First-principles data

At the r2SCAN+rVV10 level, 2H-MoS2 [P63/mmc, No. 194] shows an interlayer sliding barrier of 2.47 meV Å⁻² and a barrier height for layer gliding (at the higher-barrier gap where there are two) of 2.47 meV Å⁻².
At the r2SCAN+rVV10 level, Bi2S3 [R-3m] shows an interlayer sliding barrier of 2.11 meV Å⁻² and a barrier height for layer gliding (at the higher-barrier gap where there are two) of 2.11 meV Å⁻².
According to r2SCAN+D4, SiTe2 [R-3m, No. 166] has an interlayer sliding barrier of 1.72 meV Å⁻² and a barrier height for layer gliding (at the higher-barrier gap where there are two) of 1.72 meV Å⁻².
According to r2SCAN+rVV10, Se6Si2SnZr [P312, No. 149] has an interlayer sliding barrier of 1.63 meV Å⁻² and a barrier height for layer gliding (at the higher-barrier gap where there are two) of 1.63 meV Å⁻².
According to r2SCAN+rVV10, Ba3P [P-31m, No. 162] has an interlayer sliding barrier of 1.16 meV Å⁻² and a barrier height for layer gliding (at the higher-barrier gap where there are two) of 1.16 meV Å⁻².
At the r2SCAN+rVV10 level, 3R-Se2W shows an interlayer sliding barrier of 1.67 meV Å⁻² and a barrier height for layer gliding (at the higher-barrier gap where there are two) of 1.67 meV Å⁻².